DFT results

At the rev-vdW-DF2 level, H atom transfer from adsorbed TiHF3 to the Al-terminated Al3Ti(110) surface, leaving TiF3* (remark: this method puts whole depositions too far uphill) shows a surface reaction energy ΔE, each adsorbate in its own cell of 0.52 eV.

At the r2SCAN+rVV10//rev-vdW-DF2 level, the β-Mo2N(001) surface reaction MoCl2(ad) + H(ad) → MoCl(ad) + HCl(ad) (Mo/N termination) (remark: this method puts whole depositions too far uphill) shows a surface reaction energy ΔE, each adsorbate in its own cell of 2.45 eV.

At the HSE06-D3(BJ)//r2SCAN+rVV10 level, the reaction SiH3(NSi2H6) → SiH3* + NSi2H6* (opening one of the surface's Si-Si bonds) on Si(100)-2×1:H, with a single H on every dimer atom (A = 1.18 nm² per cell) (remark: not checked against measurements) shows an energy change of reaction from isolated reactants to adsorbed products of -0.38 eV.

At the r2SCAN+rVV10//rev-vdW-DF2 level, the reaction HCHO* → CH2* + O* on Si-terminated PtSi(011) (axes b < a < c) (remark: not checked against measurements; the surface itself rearranges) shows a surface reaction energy ΔE, each adsorbate in its own cell of 0.14 eV.

At the optB88-vdW//rev-vdW-DF2 level, the reaction Rh(cod)(Cp)* → Rh(cyclo[CH2CH2CHCHCH2CHCHCH])(Cp)* + H* on Rh(211) (cod: 1,5-cyclooctadiene) (remark: this method puts whole depositions too far uphill) shows a surface reaction energy ΔE, each adsorbate in its own cell of -1.20 eV.

According to optB88-vdW//r2SCAN+rVV10, the reaction BuSH → SBu* + H* (by S-H scission; BuSH = butanethiol) on Ge(100)-2×1:H, with a single H on every dimer atom (A = 1.28 nm² per cell) (remark: not checked against measurements) has an energy change of reaction from isolated reactants to adsorbed products of -0.55 eV.

At the r2SCAN+rVV10//rev-vdW-DF2 level, the reaction Al(N(CH3)2)* → Al* + N(CH3)2* on Al-terminated θ-CuAl2(001) (remark: this method puts whole depositions too far uphill) shows a surface reaction energy ΔE, each adsorbate in its own cell of -0.18 eV.

According to rev-vdW-DF2, CF4* dissociation to CF3* + F* at the (0001) surface of ruthenium (remark: not checked against measurements) has a surface reaction energy ΔE, each adsorbate in its own cell of -0.64 eV.